Calculated properties

* hexagonal Bi1 F1 Te1 (P6_3mc, #186): r2SCAN+rVV10 energy of formation -1.22 eV/atom
* monoclinic Ba2 Cu1 Na1 Se5 Th1 (Cm, #8): r2SCAN+rVV10 energy of formation -1.80 eV/atom
* Na3NpF8 (I4/mmm): DFT (r2SCAN) energy of formation -3.36 eV/atom; vs lab value: formation enthalpy -3.2078 eV/atom (298.15 K, derived from reaction data)
* trigonal Co3 Fe2 Mn1 (P-3m1, #164): DFT (r2SCAN) energy of formation -0.23 eV/atom